DFT results

Within PBEsol on r²SCAN geometries, Bi on Ta's site in Ta4N5 (space group I4/m) (remark: not checked against measurements) is found to have a dissolution energy of Bi with elemental bulk Bi and Ta as reference states of 7.78 eV. Within RPBE on r²SCAN geometries, a substitutional palladium impurity at the silicon site in ZrSi₂ (space group Cmcm, orthorhombic) (lowest-energy inequivalent site) (remark: not checked against measurements) is found to have a dissolution energy of Pd with elemental bulk Pd and Si as reference states of -0.61 eV. Within optB86b-vdW on r²SCAN geometries, osmium at an interstitial site in TiN (space group Fm3̄m, cubic) (remark: not checked against measurements) is found to have a heat of solution of Os from bulk osmium of 10.83 eV. an extra Pd atom in hydrogenated amorphous silicon nitride (SiN:H) with 20% H (charge 0, mean over cells' lowest sites) was studied in DD-PBE0 on r²SCAN geometries (remark: not checked against measurements; the glass is a bond-switching model; the guest binds to a flaw of the glass in some cells), where its insertion energy relative to an isolated Pd atom equals -2.00 eV. Within r²SCAN, nickel at an interstitial site in NbB₂ (space group P6/mmm, hexagonal) (remark: not checked against measurements; the ideal crystal is unstable in this method; it pushes an atom of B off its site) is found to have a heat of solution of Ni from bulk nickel of 4.54 eV. A substitutional yttrium impurity at the silicon site in TaSi₂ (space group P6₂22, hexagonal) (element-rich limits at μ_i = μ_i(pure element) or where a vacancy formation energy reaches zero, other compounds neglected) was studied in RPBE on r²SCAN geometries (remark: not checked against measurements), where its defect formation energy of dissolved Y, Ta-rich chemical potentials, bulk Y reference equals 2.34 eV and its defect formation energy of dissolved Y, Si-rich chemical potentials, bulk Y reference equals 3.01 eV. Within r²SCAN, a substitutional titanium impurity at the tungsten site in WC (space group P6̄m2, hexagonal) (remark: not checked against measurements; may not be converged with the cell's size) is found to have a dissolution energy of Ti with elemental bulk Ti and W as reference states of 0.11 eV. Fe on Ti's site in TiTaN2 (space group I41/amd) (an ordered alloy) was studied in optB86b-vdW on r²SCAN geometries (remark: not checked against measurements), where its dissolution energy of Fe with elemental bulk Fe and Ti as reference states equals 3.60 eV. Within r²SCAN, a substitutional iron impurity at the titanium site in Ti₂N (space group P4₂/mnm, tetragonal) (remark: not checked against measurements) is found to have a dissolution energy of Fe with elemental bulk Fe and Ti as reference states of 2.38 eV. Substitutional titanium in Al (space group Fm3̄m, cubic) was studied in r²SCAN (remark: not checked against measurements), where its heat of solution of Ti from bulk titanium equals -1.14 eV. Within RPBE on r²SCAN geometries, a substitutional titanium impurity at the aluminum site in AuAl₂ (space group Fm3̄m, cubic) (element-rich limits at μ_i = μ_i(pure element) or where a vacancy formation energy reaches zero, other compounds neglected) (remark: not checked against measurements) is found to have a defect formation energy of dissolved Ti, Au-rich chemical potentials, bulk Ti reference of -0.10 eV and a defect formation energy of dissolved Ti, Al-rich chemical potentials, bulk Ti reference of 0.53 eV. Nb on Mo's site in Mo3Al (space group Pm-3n) was studied in PBEsol on r²SCAN geometries (remark: not checked against measurements), where its dissolution energy of Nb with elemental bulk Nb and Mo as reference states equals -0.14 eV. A substitutional silver impurity at the aluminum site in Ni₂Al₃ (space group P3̄m1, trigonal) (lowest-energy inequivalent site, rich limits bounded by the elemental phases or spontaneous vacancy formation, competing compounds not considered) was studied in optB86b-vdW on r²SCAN geometries (remark: not checked against measurements), where its defect formation energy of dissolved Ag, Ni-rich chemical potentials, bulk Ag reference equals 0.59 eV and its defect formation energy of dissolved Ag, Al-rich chemical potentials, bulk Ag reference equals 1.62 eV. one excess Co atom in organosilicate low-k dielectric (SiCOH) with 1/4 of bridges as CH₂ (q = +1, E_F = E_g/2 above the VBM, average of the lowest-energy sites of all cells) was studied in r²SCAN+rVV10 on r²SCAN geometries (remark: not checked against measurements; the glass is a bond-switching model), where its insertion energy relative to bulk Co equals 2.91 eV and its insertion energy relative to an isolated Co atom equals -1.98 eV. Within RPBE on r²SCAN geometries, Y on V's site in V2N (space group P-31m) (remark: not checked against measurements) is found to have a dissolution energy of Y with elemental bulk Y and V as reference states of 2.15 eV. A substitutional palladium impurity at the nitrogen site in ZrN (space group Fm3̄m, cubic) was studied in PBEsol on r²SCAN geometries (remark: not checked against measurements), where its heat of solution of palladium (references: bulk Pd, N₂) equals 6.07 eV. an extra Rh atom in amorphous AlN (charge +2, Fermi level at mid-gap, mean over cells' lowest sites) was studied in PBEsol on r²SCAN geometries (remark: not checked against measurements; a learned potential made the glass; charge or spin leaves the guest in some cells), where its insertion energy relative to bulk Rh equals 3.13 eV and its insertion energy relative to an isolated Rh atom equals -3.54 eV. Within PBEsol on r²SCAN geometries, a substitutional silicon impurity at the tantalum site in TaN (space group P6̄2m, hexagonal) (lowest-energy inequivalent site, rich limits bounded by the elemental phases or spontaneous vacancy formation, competing compounds not considered) (remark: not checked against measurements; may not be converged with the cell's size) is found to have a defect formation energy of dissolved Si, Ta-rich chemical potentials, bulk Si reference of 2.54 eV and a defect formation energy of dissolved Si, N-rich chemical potentials, bulk Si reference of -0.14 eV. an excess Mo atom in non-crystalline Hf₂Si₂O₅N₂ (q = +1, E_F = E_g/2 above the VBM, average of the lowest-energy sites of all cells) was studied in r²SCAN+rVV10 on r²SCAN geometries (remark: not checked against measurements; a learned potential made the glass), where its insertion energy relative to bulk Mo equals 2.62 eV and its insertion energy relative to an isolated Mo atom equals -3.37 eV. Within r²SCAN, an excess Zr atom in non-crystalline Ru₇₂B₂₈ (starting positions at the largest voids, after relaxation, mean over sites) (remark: not checked against measurements; a learned potential made the glass) is found to have an insertion energy relative to bulk Zr of -0.94 eV. Oxygen at an interstitial site in NbSi₂ (space group P6₂22, hexagonal) (ground-state configuration, O adjacent to 2 Si, O₂ gas as the O reservoir) was studied in PBEsol on rescaled r²SCAN geometries (remark: not checked against measurements), where its solution energy without ZPE correction equals -0.36 eV and its energy of dissolution (r2SCAN ZPVE included) equals -0.32 eV. Nb on Si's site in MoSi2 (space group I4/mmm) (rich limits set by the pure elements or spontaneous vacancies, ignoring other compounds) was studied in RPBE on r²SCAN geometries (remark: not checked against measurements; may not be converged with the cell's size), where its defect formation energy of dissolved Nb, Mo-rich chemical potentials, bulk Nb reference equals 1.68 eV and its defect formation energy of dissolved Nb, Si-rich chemical potentials, bulk Nb reference equals 2.37 eV. an excess P atom in non-crystalline Ti₄₇N₃₃O₂₀ (starting positions at the largest voids, after relaxation, mean over sites) was studied in r²SCAN (remark: not checked against measurements; a learned potential made the glass; the glass settled further at some sites), where its insertion energy relative to bulk P equals -0.25 eV. Within RPBE on rescaled r²SCAN geometries, sulfur at an interstitial site in Ti (space group P6₃/mmc, hexagonal) (ground-state configuration, S adjacent to 6 Ti, S₂ gas as the S reservoir) (remark: not checked against measurements) is found to have a solution energy without ZPE correction of -2.10 eV and an energy of dissolution (r2SCAN ZPVE included) of -2.05 eV.